Computed values

(100)-oriented LuHOSe surface (P2_1/m), 10.1 Å thin film
functional: HSE06
CBM depth below vacuum: 2.40 eV

(11-20)-oriented ZnGa4As4S surface (R3m), 7.9 Å thin film
functional: r2SCAN
CBM depth below vacuum: 3.87 eV

AlB2PAs2 (Imm2), (100) surface, 3.5 Å film
functional: HSE12s
CBM depth below vacuum: 3.85 eV

Ag2HgSiSe3Te (Cm), (010) surface, 8.3 Å film
functional: PBEsol
CBM depth below vacuum: 4.34 eV